Compound	Space group	Theory	Volume [Å³/atom]
BC2N	P222_1	DFT (PBE)	6
Mg4ZrTiO8	C2/m	DFT (PBE)	12